Calculated properties

surface-bound CO on the Si-terminated (112) plane of tetragonal-phase WSi2, 1.24 nm² cell; rev-vdW-DF2 (remark: the surface itself rearranges; at best metastable in rev-vdW-DF2; lies above a mixture of thinner and denser layers in rev-vdW-DF2); work function (9.6 per nm²) 6.15 eV; mean Bader charge per adsorbate (9.6 per nm²) -0.62 e
Ga_Hf near the a-HfO2/a-InGaZn4O7 interface, 3.8 Å into the amorphous HfO2 from interface 1, at a site bonded to 7 O; TASK (remark: one site in one model; shallow levels aren't counted; includes a wider rearrangement of the stack; its depth differs with its charge); stable charge with the Fermi level at the VBM of amorphous InGaZn4O7 1 e; stable charge with the Fermi level at the CBM of amorphous InGaZn4O7 -1 e
a-SiO2 terminated by OH at an areal density of 4.1 nm⁻², band of the N-C stretch of CH3 bonded to N (mixed with the C-C stretch of CH3 bonded to C; 2 modes per cell) at the reacting site after the step O-H* + O-Hf(NEtMe)3* → (O)2Hf(NEtMe)2* + HNEtMe (earlier: Hf(NEtMe)4 binds at O-H and loses NEtMe as HNEtMe), 1.5 nm² cell; r2SCAN+rVV10 (remark: such values missed their lab check in r2SCAN+rVV10; one small patch, and a learned potential made the glass; the product may have lower forms); harmonic wavenumber of the band's lowest mode 982 cm-1; harmonic wavenumber of the band's highest mode 995 cm-1; harmonic wavenumber (as seen by a field normal to the surface) 984 cm-1; harmonic wavenumber (as seen by a field parallel to the surface) 994 cm-1
gaseous SiF4(thf)⁺, doublet, in loosely held pieces, cation of: tetrafluoro(tetrahydrofuran)silicon; ωB97X-D3(BJ); Hirshfeld charge on the Si atom 0.70 e; least positive Hirshfeld charge on one F atom -0.18 e; most positive Hirshfeld charge on one F atom -0.15 e; Hirshfeld spin population on the Si atom 0.00; Hirshfeld spin population on each F atom 0.00
amorphous In-Ga oxide (In:Ga = 1:1), O atom (bonded to 2 In and 2 Ga; 2.98 Å from the defect) at an O vacancy holding one H (charge +1; as H on metal; the missing O was bonded to 3 In and 1 Ga; nearest metals Ga at 1.8 Å, In at 2.3 Å, In at 2.4 Å, Ga at 3.2 Å and In at 3.3 Å); HSE06 on r2SCAN geometries (remark: such values missed their lab check; a learned potential made the glass); quadrupole coupling C_Q of ¹⁷O -1.82 MHz
reaction Al(CH3CH(CH2)CH3)2Cl* → Al(CH3CH(CH2)CH3)Cl* + CH3CH(CH2)CH3* on Al-terminated θ-CuAl2(001); optB88-vdW//rev-vdW-DF2 (remark: the same calculation in rev-vdW-DF2 missed its lab check); activation barrier from the adsorbed reactant 0.58 eV; energy of the transition state relative to the gas-phase reactant -1.17 eV
cleavage of the Nb-N bond by aqueous F⁻ in the NbO(OH)2-NHNbO(OH)2 cluster model of an oxidized Nb nitride surface, 3 further explicit waters, etchant at 1 mol/L, a path on which the metal first binds the new group; PBE0-D3(BJ)/SMD//B3LYP-D4 (remark: this method missed its lab check; the change with temperature is unreliable; the vibrations don't confirm a saddle; the metal has fewer neighbors than in many solids, so may react far more easily than its film; the metal may hold too few waters; ωB97M-V's barriers on metals are below measured ones; forms with a further bridge, which can be much lower, were left out); log10 of the Eyring rate per bond in s⁻¹ (80 °C, 1 mol/L of etchant) 6.4
reactant complex of the gas-phase reaction H2O + Si(OH)3(Si(OH)3) → SiH(OH)3 + Si(OH)4, singlet; second reactant: a molecular model of an oxygen vacancy, which is an Si-Si bond; surface modeled: silica; ωB97X-D3(BJ); H-O distance (bond that the reaction breaks) 0.98 Å; H-O Mayer bond order (bond that the reaction breaks) 0.97; Si-Si distance (bond that the reaction breaks) 2.33 Å; Si-Si Mayer bond order (bond that the reaction breaks) 0.87; H-Si distance (bond that the reaction forms) 3.05 Å; H-Si Mayer bond order (bond that the reaction forms) 0.00
the reaction CH3C(CH)NH2* → CH3C(CH)NH* + H* on Si-terminated CoSi2(111); rev-vdW-DF2; N-H distance in the transition state (breaking bond) 1.30 Å; magnitude of the transition state's imaginary frequency (rigid slab) 1406 cm-1; net Bader charge on the adsorbate in the transition state -0.82 e; zero-point correction to the forward barrier -0.19 eV
m-HfO2, Ir at an interstitial site (Ir_i), net spin 2 μB at charge +5 and 1 μB at charge +4; DFT (r2SCAN) (remark: an unsure charge correction; one charge would lose its carrier to a band; such values missed their lab check); effective phonon energy (charge +5, along the +5/+4 configuration coordinate) 28 meV; relaxation energy (charge +4, from the geometry of charge +5) 0.81 eV; Huang Rhys factor (charge +4, from the geometry of charge +5) 21; effective phonon energy (charge +4, along the +5/+4 configuration coordinate) 30 meV; emission width at 0 K (electron capture at charge +5) 0.47 eV
two-atom system of uncharged Be and W in free space, lowest electronic state found; scalar-relativistic r2SCAN; energy of the next electron configuration found above the lowest (0.15 Å apart) 0.85 eV; energy of the next electron configuration found above the lowest (0.2 Å apart) 0.41 eV; energy of the next electron configuration found above the lowest (0.25 Å apart) 0.04 eV; energy of the next electron configuration found above the lowest (0.3 Å apart) 0.64 eV; energy of the next electron configuration found above the lowest (0.35 Å apart) 0.98 eV; energy of the next electron configuration found above the lowest (0.4 Å apart) 0.87 eV
Li and V co-doped wurtzite AlN (8.33% and 8.33% of cation sites, respectively), stress-free, one quasi-random Al40Li4V4N48 cell; DFT (r2SCAN) (remark: not checked against measurements; only r2SCAN+rVV10 found the lowest electronic state); lattice constant a 3.139 Å; lattice constant c 4.950 Å
the reaction Hf(N(CH3)2)(NH)* → Hf(HN(CH3)2)N* on Hf/N-terminated HfN(100); harmonic transition-state theory on RPBE//rev-vdW-DF2 (remark: the program warned about an electronic state); log10 of the forward rate constant in s⁻¹ (200 °C) -2.2; log10 of the forward rate constant in s⁻¹ (300 °C) 0.7; log10 of the forward rate constant in s⁻¹ (400 °C) 2.6; log10 of the backward rate constant in s⁻¹ (300 °C) 8.9
nitrogen substituting for oxygen in amorphous InGaZnO4 generated with a cooling rate of 3 K/ps, at an O site originally bonded to Ga at 1.88 Å, Zn at 2.02 Å, Zn at 2.10 Å, In at 2.29 Å; HISS (remark: a learned potential made the glass; not checked against measurements, and a related check on crystals missed; one site in one model; includes a lasting rearrangement of the glass); transition level below conduction band (+1/-1) 0.98 eV; transition level above valence band (+1/-1) 2.52 eV
amorphous phase of In-Ga-Zn-O with 4:2:3 cation stoichiometry, O atom (bonded to 3 In and 1 Zn; 3.27 Å from the defect) at an O vacancy (charge +2; the missing O was bonded to 4 In; nearest metals In at 2.3 Å, In at 2.3 Å, In at 2.6 Å, In at 2.6 Å and In at 3.3 Å); DFT (r2SCAN) (remark: such values missed their lab check; a learned potential made the glass); quadrupole coupling C_Q of ¹⁷O -2.76 MHz; field-gradient asymmetry η 0.87
reaction SiCl2SiCl3* → SiCl3* + SiCl2* on Si-terminated C54-TiSi2(111) precovered with 8.8 Si per nm², 1.36 nm² cell; optB88-vdW//rev-vdW-DF2 (remark: not checked against measurements); reaction energy (each species adsorbed separately) -0.20 eV
Ir interstitial in a-NbN, relaxed from the largest voids, mean over sites; DFT (r2SCAN) (remark: a learned potential made the glass); Bader charge of Ir (at rest) -0.46 e; Bader volume of Ir (at rest) 19.4 Å³; magnetic moment of Ir (at rest) 0.0 μB; distance from Ir to its nearest atom (at rest) 2.08 Å
gaseous Ru(NH2), name: amidoruthenium; ωB97X-D3(BJ); harmonic wavenumber (mode 1 of 6 in ascending order) 129 cm-1; harmonic wavenumber (mode 2 of 6 in ascending order) 634 cm-1; harmonic wavenumber (mode 3 of 6 in ascending order) 658 cm-1; harmonic wavenumber (mode 4 of 6 in ascending order) 1568 cm-1; harmonic wavenumber (mode 5 of 6 in ascending order) 3564 cm-1; harmonic wavenumber (mode 6 of 6 in ascending order) 3658 cm-1
Co in P63/mmc, free-standing 0.58 nm diameter [0001] nanowire, 10 atoms per repeat; DFT (PBEsol) (remark: this method missed its lab check on elements' work functions); work function 4.42 eV
aqueous conversion of [Ti(C3H3O4)2(OH)2(H2O)] (distorted octahedral, singlet, ligand bound by 3 carboxyl O, protonated at carboxyl O ×2) to [Ti(C3H2O4)(C3H3O4)(OH)(H2O)2] (octahedral, singlet, ligand bound by 3 carboxyl O, protonated at carboxyl O), balanced by liquid water; ligand, in any protonation state: malonate; LC-ωPBE-D3(BJ)/SMD//B3LYP-D4 with no outer waters (remark: not checked against measurements); standard Gibbs energy change at 25 °C 2.7 kJ/mol
RuSi thermal ALD (Ru(CO)5/purge/SiH3CH3/purge) on RuSi(110) (CsCl-type, Ru/Si-terminated), doses: 10 Pa for 2 s then 100 Pa for 10 s, with 5 s purges; a mean-field microkinetic model on optB88-vdW//rev-vdW-DF2 (worse than guessing on published processes) (remark: this model missed its lab check; growth from the precursor alone may be false; the model has no sink for the precursor's carbon, so any that stays limits growth; saturation is unsure, as dense layers rebuild the surface; no growth of RuSi, with solid C favoured; that may be false, as this functional puts deposition too far uphill); net Ru growth per cycle (300 °C) 0.00 atoms/nm²; net Si growth per cycle (300 °C) 0.00 atoms/nm²; net Ru growth per cycle (400 °C) 0.00 atoms/nm²; net Si growth per cycle (400 °C) 0.00 atoms/nm²
NF3 on Si(100)(2×1) with a single OH and a single H on each dimer, the OH groups aligned on one side of the row, coverage 0.85 per nm², intact; r2SCAN+rVV10 (remark: not checked against measurements; at best metastable, as a reacted form is lower in r2SCAN+rVV10); adsorption energy (negative if bound) -0.23 eV
gas-phase dissociation AlH(OtBu) → Al(OtBu) + H; r2SCAN-D4//ωB97X-D3(BJ) (remark: not checked against measurements); bond dissociation energy at 0 K 1.66 eV
interstitial H near the interface of amorphous Hf0.5Zr0.5O2 on amorphous SiO2, 0.1 Å into the amorphous Hf0.5Zr0.5O2 from interface 1, bonded to 1 O at charge +1, bonded to 1 Hf at charge -1; DFT (r2SCAN) (remark: one site in one model; shallow levels aren't counted; includes a wider rearrangement of the stack; its depth differs with its charge); stable charge with the Fermi level at the VBM of amorphous Hf0.5Zr0.5O2 1 e; stable charge with the Fermi level at the CBM of amorphous Hf0.5Zr0.5O2 -1 e